formula  space group  method  theoretical band gap Eg [eV]  lab value
orthorhombic ordered In0.5Al0.5N  Pna2_1, no. 33  HSE06  2.82  In0.5Al0.5N (alloy, wurtzite, P63mc): optical gap 2.56 eV (film, sputtered on sapphire, degenerate n-type 10^20-10^21 cm-3, Burstein-Moss shifted)